DFT-r2SCAN run on ThOSe (100) [P4/nmm, tetragonal], 4.0-Å-thick slab finished: CBM depth below vacuum = 3.10 eV